Simulation summary

- alpha-hafnium nitride bromide, neutral vacant Hf site, 24-atom simulation cell, with respect to the elemental phases: SevenNet-l3i5 (machine-learned potential) (remark: doubtful: it includes the strain energy of another functional's geometry) energy of formation 10.52 eV
- ordered MoS₀.₂₅Se₀.₇₅Te in P3m1, neutral Mo on the Se site (site 3 of 3), 48-atom simulation cell, with respect to the elemental phases: DFT-r2SCAN (remark: doubtful: it includes the strain energy of another functional's geometry) energy of formation 4.98 eV
- InAlO₃ in C2/m, neutral vacant In site, 30-atom simulation cell, with respect to the elemental phases: DFT-PBEsol energy of formation 9.29 eV
- WS2, neutral W vacancy in a sheet, 36-atom cell, W-rich: PET-MAD-S 1.6 (machine-learned potential) energy of formation 5.61 eV
- kesterite Cu₂ZnGeTe₄, neutral Ar interstitial, +0.8% biaxial (001) strain, 40-atom supercell, elemental reference states: DFT-r2SCAN (remark: doubtful: it includes the strain energy of another functional's geometry) energy of formation 3.42 eV
- Pt₂CuAl in P4/mmm, neutral Al on the Cu site, 32-atom simulation cell, with respect to the elemental phases: PET-OMAD-S (machine-learned potential) energy of formation -1.46 eV
- TiTaSi2 in P-6m2, neutral Ti vacancy, 36-atom cell, from the pure elements: r2SCAN+D3(BJ) (remark: doubtful: it includes the strain energy of another functional's geometry) energy of formation 3.28 eV
- SnPtSe4 in P-3m1, neutral Pt interstitial, 24-atom cell, from the pure elements: MACE-MPA-0 (machine-learned potential) (remark: doubtful: it includes the strain energy of another functional's geometry) energy of formation 1.23 eV